{"compound": "gaseous ZrCpCl2", "system": "name: dichloro(cyclopentadienyl)zirconium", "method": "binary-encounter-Bethe (BEB) theory on Hartree-Fock orbitals with an ωB97M-V threshold", "remark": "not checked against measurements; Hartree-Fock's electronic state may differ from DFT's", "peak total electron-impact ionisation cross-section [Å²]": 20.7, "electron energy at the peak of the ionisation cross section [eV]": 72}
{"compound": "gaseous CoCl(OH)", "system": "name: chloro(hydroxo)cobalt", "method": "binary-encounter-Bethe (BEB) theory on Hartree-Fock orbitals with an ωB97M-V threshold", "remark": "not checked against measurements; Hartree-Fock's electronic state may differ from DFT's", "ionization rate constant Kiz for Maxwellian electrons at Te = 2 eV [m³/s]": 1.8e-16, "ionization rate constant Kiz for Maxwellian electrons at Te = 3 eV [m³/s]": 1.5e-15, "ionization rate constant Kiz for Maxwellian electrons at Te = 5 eV [m³/s]": 1e-14, "ionization rate constant Kiz for Maxwellian electrons at Te = 10 eV [m³/s]": 5.3e-14}